Compound & Symmetry & Theory & Result \\
\hline
MgHfAgZn & F$\bar{4}$3m & BEEF-vdW & average DOS within approximately ±0.2 eV of the Fermi level 0.422 states/eV per atom; mean Fermi velocity ⟨v$_{F}$⟩ 6.269 10⁵ m/s; Hill-averaged shear modulus G$_{H}$ 37.68 GPa; isotropic Young's modulus in the Voigt–Reuss–Hill (VRH) scheme 98.80 GPa; elastic constant C$_{11}$ 113.3 GPa; elastic constant C$_{12}$ 73.99 GPa \\
β-WB & Cmcm & LDA (VWN) & average DOS within approximately ±0.2 eV of the Fermi level 0.404 states/eV per atom; mean Fermi velocity ⟨v$_{F}$⟩ 6.610 10⁵ m/s \\